Q: What does PET-OMat-S (machine-learned potential) give for Co2Ni3As2 (Ibam, no. 72)?
A: The lowest optical phonon at the zone centre (negative if imaginary) is 30.17 cm⁻¹.

Q: What does DFT-r2SCAN give for the (11-20) surface plane of CsNiCl3-type RbCoCl3 (film thickness 6.9 Å) (remark: doubtful: the run may have ended in a false, metastable or unconverged electronic or spin state)?
A: The ionization energy is 5.73 eV.